Simulation summary

r2SCAN+U gives Zn7Fe22O40 in No. 8 a largest atomic moment of 4.00 μB, a magnetisation of 1.24 T and a lead of parallel spins over the best other order of -91 meV per magnetic atom.